First-principles data

Q: What does DD-PBE0 on HSE06 geometries give for B on Si's site next to C on Si's site in α-quartz SiO2 [P3221] (charge 0, spin 1/2, about C1 symmetry)?
A: The net spin on all the B atoms is 0.00 electrons, the net spin on all the C atoms is 0.00 electrons, the net spin on all the O atoms is 1.00 electrons and the net spin on all the Si atoms is 0.00 electrons.